First-principles data

In₃GaB₂Sb₆ (No. 156) was studied in DFT (r2SCAN), where its lowest ω_opt(Γ) (< 0 if imaginary) equals 25.67 cm⁻¹.

Within DFT-LDA, ZnGePAs (No. 160) (4 GPa) (remark: without LO-TO splitting) is found to have a highest phonon wavenumber at q = 0 (without LO–TO splitting) of 394 cm⁻¹.

Na₂NiZnO₄ (No. 10) (+1.2% [100] uniaxial strain) was studied in PET-MAD-S 1.6 (machine-learned potential) (remark: without LO-TO splitting), where its highest phonon wavenumber at q = 0 (without LO–TO splitting) equals 569 cm⁻¹.

Ca₂AuSb (No. 225) (using the Ca₂AuBi cell parameters) was studied in hybrid DFT (HSE06), where its calculated E_gap equals 0.34 eV.

Within MACE-MPA-0 (machine-learned potential), LiOsF6 (P312) is found to have an elastic stiffness constant C11 of 37.19 GPa, an elastic stiffness constant C12 of 13.56 GPa, an elastic stiffness constant C13 of 7.39 GPa, an elastic stiffness constant C33 of 45.88 GPa and an elastic stiffness constant C44 of -1.06 GPa.

Sb₄Se₃ (No. 166) (-2% [11̄00] uniaxial strain) was studied in r2SCAN+D3(BJ) (remark: without LO-TO splitting), where its highest phonon wavenumber at q = 0 (without LO–TO splitting) equals 203 cm⁻¹.

HfTaAl4 (F-43m) was studied in MS-B86bl, where its calculated E_gap equals 0.00 eV.

Within DFT (r2SCAN), Sr₂AuBiO₆ (No. 12) ((010) biaxial strain, ε = +1.6%) is found to have a strain energy per atom of 3.668 meV/atom and a mean biaxial stress (tension positive) of 2.407 GPa.